DFT results

(010)-oriented monoclinic HfO2 between two (001)-oriented TiN electrodes with O added at an areal density of 7.5 nm⁻², Hf atom (bonded to 7 O at 2.01 to 2.23 Å; 3.4 Å from the defect's centre; 3.7 Å into the monoclinic HfO2(010) from the electrode's outer plane) at La on Hf's site (3.0 Å into the monoclinic HfO2(010) from the electrode's outer plane) in a stack | r²SCAN ΔSCF (remark: atoms' shifts narrowly missed their lab check; one small model of the interface; includes a wider rearrangement of the stack; the oxide's binding energies are probably too high) | difference of the Hf 4f binding energy from that of gaseous HfF4 (the solid's counted from the Fermi level, and the gas's from the vacuum level): -9.54 eV